First-principles data

Within PBEsol, the (100) surface of CsNaTe [P4/nmm, tetragonal] (slab thickness = 7.9 Å) is found to have an E<sub>surf</sub> of 0.3 J/m². The (11-20) surface of CuCoS2 [R-3m] (5.0 Å film) was studied in HISS (remark: doubtful: it includes the strain energy of another functional's geometry), where its E<sub>surf</sub> equals 1.1 J/m². Within BEEF-vdW, the (110) surface of Fe<sub>8</sub>Ga [I4/mmm, tetragonal] (slab thickness = 11.9 Å) (remark: doubtful: it includes the strain energy of another functional's geometry) is found to have an E<sub>surf</sub> of 2.6 J/m². Within r2SCAN, the (001) surface of cubic BaSi<sub>2</sub> (slab thickness = 15.0 Å) is found to have an E<sub>surf</sub> of 0.8 J/m².